Within DFT-r2SCAN, monoclinic GeN8Si4Sn (Pm, No. 6) is found to have a direction-averaged hole mass m_h (harmonic mean) of 1.389 mₑ. Within vdW-DF2, rhombohedral CoRu6 (R-3m, No. 166) (remark: doubtful: it includes the strain energy of another functional's geometry) is found to have an E_f of 0.27 eV per atom.